DFT results

Formula & Symmetry & Theory & RPA underestimation of the cohesive energy [eV atom⁻¹] \\
\hline
SrBe$_{2}$N$_{2}$ & No. 140 & derived from diffusion Monte Carlo on cohesion (with LDA's fixed nodes) and from the RPA on formation and cohesion (on r²SCAN's orbitals) & 0.13 \\
orthorhombic BeSiN$_{2}$ & No. 33 & derived from diffusion Monte Carlo on cohesion (with LDA's fixed nodes) and from the RPA on formation and cohesion (on r²SCAN's orbitals) & 0.24 \\